DFT results

AlHf (space group P-6m2) | vdW-DF-cx | electronic density of states near the Fermi level (within about 0.2 eV) 1.089 states/eV per atom | mean Fermi velocity ⟨vF⟩ 3.732 10⁵ m/s
AlMnRuTa (space group F-43m) | LDA | electronic density of states near the Fermi level (within about 0.2 eV) 0.884 states/eV per atom | mean Fermi velocity ⟨vF⟩ 2.415 10⁵ m/s | electron spin polarization in an energy window around EF -54.82 % | maximum local spin moment 0.707 Bohr magnetons
Ga2NAs (space group P3m1), on the lattice of Ga2NP | PBEsol | electronic density of states near the Fermi level (within about 0.2 eV) 0.122 states/eV per atom
Mo2W5 (space group I4/mmm), ε_biax = -1.2% in the (001) plane | r2SCAN | electronic density of states near the Fermi level (within about 0.2 eV) 0.456 states/eV per atom
tin (space group P6_3/mmc) | LDA | electronic density of states near the Fermi level (within about 0.2 eV) 0.029 states/eV per atom
bcc bismuth | PBEsol | electronic density of states near the Fermi level (within about 0.2 eV) 0.643 states/eV per atom | mean Fermi velocity ⟨vF⟩ 13.74 10⁵ m/s | relative total energy (Pmma phase taken as zero) 51.91 meV per atom
Li2InV (space group P63/mmc), at 2 GPa | PBEsol | electronic density of states near the Fermi level (within about 0.2 eV) 0.821 states/eV per atom | electron spin polarization in an energy window around EF 43.96 % | maximum local spin moment 2.344 Bohr magnetons
Ni2OSe (space group P4/mmm) | WC | electronic density of states near the Fermi level (within about 0.2 eV) 0.879 states/eV per atom | mean Fermi velocity ⟨vF⟩ 4.383 10⁵ m/s | electron spin polarization in an energy window around EF -10.44 % | maximum local spin moment 0.652 Bohr magnetons
GaAl2 (space group I4/mmm), -1.6% uniaxial strain along [100] | PBE (remark: doubtful: the k-mesh, or the interpolation on it, may be too coarse) | electronic density of states near the Fermi level (within about 0.2 eV) 0.342 states/eV per atom | mean Fermi velocity ⟨vF⟩ 13.22 10⁵ m/s
B4Fe2Mo (space group Immm), -1.5% [010] uniaxial strain, lateral dimensions fixed | PBEsol | electronic density of states near the Fermi level (within about 0.2 eV) 0.545 states/eV per atom | electron spin polarization in an energy window around EF -64.62 % | maximum local spin moment 0.729 Bohr magnetons | E_strained − E_unstrained 3.032 meV per atom | uniaxial stress (tension positive) -7.337 GPa
InBSeF4 (space group F-43m) | PBEsol | electronic density of states near the Fermi level (within about 0.2 eV) 0.084 states/eV per atom
CuFe2Ni5 (space group Pmmm), ε_biax = -0.5% in the (001) plane | PBE | electronic density of states near the Fermi level (within about 0.2 eV) 0.757 states/eV per atom | electron spin polarization in an energy window around EF -54.20 % | maximum local spin moment 2.911 Bohr magnetons | E_strained − E_unstrained 0.403 meV per atom | mean biaxial stress (tension positive) -1.164 GPa
AuIn (space group P4/mmm), started as P4/mmm | PBE | electronic density of states near the Fermi level (within about 0.2 eV) 0.317 states/eV per atom | mean Fermi velocity ⟨vF⟩ 11.50 10⁵ m/s | GH 7.32 GPa | E_VRH 21.21 GPa | single-crystal elastic constant C11 79.88 GPa | single-crystal elastic constant C12 62.83 GPa
AsN2Zr2 (space group I4/mmm), under 2 GPa pressure | r2SCAN | electronic density of states near the Fermi level (within about 0.2 eV) 0.231 states/eV per atom
potassium metal (space group R-3m) | PBE+D3(BJ) (remark: doubtful: the k-mesh, or the interpolation on it, may be too coarse) | electronic density of states near the Fermi level (within about 0.2 eV) 0.800 states/eV per atom | mean Fermi velocity ⟨vF⟩ 7.244 10⁵ m/s
HLi2 (space group P-3m1) | PBE+D3 | electronic density of states near the Fermi level (within about 0.2 eV) 0.179 states/eV per atom | mean Fermi velocity ⟨vF⟩ 6.766 10⁵ m/s
N2TiZr (space group R-3m) | PBE | electronic density of states near the Fermi level (within about 0.2 eV) 0.406 states/eV per atom | mean Fermi velocity ⟨vF⟩ 6.595 10⁵ m/s | relative total energy (P-6m2 phase taken as zero) -86.28 meV per atom
HfMoN2 (space group P-6m2) | LAK | electronic density of states near the Fermi level (within about 0.2 eV) 0.214 states/eV per atom | mean Fermi velocity ⟨vF⟩ 2.032 10⁵ m/s
RuS4Sn (space group Cmmm) | LAK | electronic density of states near the Fermi level (within about 0.2 eV) 0.467 states/eV per atom
BiCd2 (space group P6_3/mmc), under 1.5 GPa pressure | r2SCAN+SOC (remark: doubtful) | electronic density of states near the Fermi level (within about 0.2 eV) 0.480 states/eV per atom
rock salt silicon carbide | PBEsol | electronic density of states near the Fermi level (within about 0.2 eV) 0.141 states/eV per atom | relative total energy (P63mc phase taken as zero) 657.5 meV per atom
AlCoN2Ti4 (space group P-6m2), uniaxial strain ε = +1.5% along [0001] | SCAN | electronic density of states near the Fermi level (within about 0.2 eV) 0.758 states/eV per atom
ReS4Ti (space group P-6m2), under 2 GPa pressure | LDA | electronic density of states near the Fermi level (within about 0.2 eV) 0.759 states/eV per atom
Mo5Ta (space group P2/m) | LDA | electronic density of states near the Fermi level (within about 0.2 eV) 0.512 states/eV per atom